r²SCAN predicts that rocksalt niobium carbide has a density of 7.74 g/cm³, an energy above competing phases of 5 meV/atom, a cohesive energy of 7.66 eV/atom and a states at Fermi level of 0.35 per eV per atom. Experimentally, it has a density of 7.785 g/cm³ (NaCl type, theoretical density) and a cohesive energy of 1570 kJ/mol, or 8.136 eV per atom (B1). r²SCAN gives the (21-31) surface of YbMo6S8 [R-3] (remark: perhaps lowered by a distortion) a surface energy of 0.63 J/m². r²SCAN gives TaNi5Zn2 [I4/mmm] a formation energy of -0.30 eV per atom. r²SCAN predicts that Sc$_6$IrO$_{12}$ [R$\bar{3}$, No. 148] has a density of 5.06 g/cm³, an energy above competing phases of 3 meV/atom and a cohesive energy of 6.62 eV/atom. r²SCAN+rVV10 gives K$_2$CdSiS$_4$ [C2, No. 5] a net magnetic moment of 0.00 μB per atom. r²SCAN predicts that SrCaMgP2 [Cmc21] has a calculated band gap of 1.51 eV. r²SCAN gives the (101) surface of Lu2Cu2Sn [P4/mbm] a surface energy of 1.42 J/m². HSE06 gives YInSe$_3$ [Cmc2$_1$, No. 36] a calculated least direct gap of 2.25 eV. r²SCAN predicts that MnP-type platinum monogermanide [Pnma, No. 62] has a mean linear thermal expansion at 300 K in the full quasi-harmonic approximation by r2SCAN of 12.9 10⁻⁶/K and a share of the positive part of the expansion at 300 K that modes with a negative Grüneisen parameter cancel, by r2SCAN of 0.00 %. HSE06 predicts that cubic magnesium germanide has a volume of 21.6 Å³ per atom. the study of a defect (r²SCAN+rVV10, against HSE06's band edges, with one trapped carrier's self-interaction removed) gives a vacant Li site in Li$_6$ZnO$_4$ [P4$_2$/nmc, No. 137] a defect's formation energy in mid-gap, under the growth that favours it of -0.10 eV. DD-r²SCANH with spin-orbit coupling gives magnesium hafnate [R3c, No. 161] an excess of the least direct gap over the band gap by DD-r2SCANH of 0.00 eV. DD-RSH-CAM with spin-orbit coupling predicts that LaSI [Pbca] has a calculated excess of the least direct gap over the band gap by DD-RSH-CAM of 0.00 eV. r²SCAN predicts that ScSn2 [I41/amd] has an elongation of the equilibrium shape of 1, a flatness of the equilibrium shape of 1.11, a share of the equilibrium shape on its main form of face of 38 %, a mean surface energy of the equilibrium shape of 0.83 J/m², a formation energy of a 5 nm particle of -0.320 eV per atom and a sphericity of the equilibrium shape of 0.95. r²SCAN+rVV10 predicts that In$_2$SnBi [P4mm, No. 99] has a volume of 27.7 Å³ per atom. r²SCAN+rVV10 gives SrRu$_2$Sb$_2$ [I4/mmm, No. 139] a net magnetic moment of 0.00 μB per atom. r²SCAN gives a (112)-oriented surface of LaPdIn$_4$ [Cmcm, No. 63] a work function of 3.98 eV. r²SCAN predicts that UPt$_3$ [Pm$\bar{3}$m, No. 221] has a largest atomic moment of 2.00 μB, a magnetisation of 0.35 T, a size of the spin polarisation at Fermi level of 93 % and a lead of parallel spins over the best other order of 17 meV per magnetic atom. In experiments on UPt3 (phase not stated), the ordered moment is 0.02 μB (for U, weak antiferromagnetic order, low temperature). r²SCAN predicts that Gd$_3$InO$_6$ [R$\bar{3}$, No. 148] has a formation energy of -3.25 eV per atom. r²SCAN+rVV10 predicts that Ho3SnSe2 [Immm] has a volume of 25.1 Å³ per atom. r²SCAN+rVV10 gives Ca$_2$AlNbO$_6$ [Fm$\bar{3}$m, No. 225] a net magnetic moment of 0.00 μB per atom. GGA-PBEsol gives a (332)-oriented surface of Hf$_2$Ge [I4/mcm, No. 140] a surface energy of 2.21 J/m². r²SCAN+rVV10 predicts that Sr3CdO4 [Pm-3m] has a net magnetic moment of 0.00 μB per atom. HSE06 predicts that Mn$_2$VO$_5$ [C2/c, No. 15] has a calculated band gap of 1.61 eV. HSE06 gives Mg$_7$NiO$_8$ [P4/mmm, No. 123] a calculated band gap of 5.33 eV. G0W0 with spin-orbit coupling predicts that MgCd$_3$S$_4$ [Pmn2$_1$, No. 31] has a calculated band gap of 3.17 eV. r²SCAN+U+V (U and V by linear response) gives TbCrTeO6 [P-31c] (element: Cr) (remark: 4f moments left out) a largest moment of an atom by r2SCAN+U+V of 2.49 μB. HSE06 gives Mg2ZnO3 [P-3m1] a complexity factor of the electrons in HSE06 of 1, an electron mass in HSE06, in the lightest direction of 0.34 mₑ, an electron mass in HSE06, in the heaviest direction of 0.34 mₑ, an assured complexity factor of the electrons in HSE06 of 1, an assured density-of-states mass of the electrons in HSE06 of 0.33 mₑ and a least vertical distance from the electrons' band to the next, near its edge, in HSE06, up to 5 eV of 3.22 eV. r²SCAN+rVV10 gives Cd$_5$SeS$_4$ [I$\bar{4}$m2, No. 119] a volume of 25.7 Å³ per atom. r²SCAN gives Tb2FeCo3 [R-3m] a bulk modulus of 115 GPa. r²SCAN gives PrAsTe [Pnma, No. 62] (remark: 4f moments left out) a net magnetic moment of 0.00 μB per atom. r²SCAN predicts that Nb$_2$CuSi$_2$ [C2/m, No. 12] has a shear modulus of 100 GPa and a Young's modulus of 258 GPa.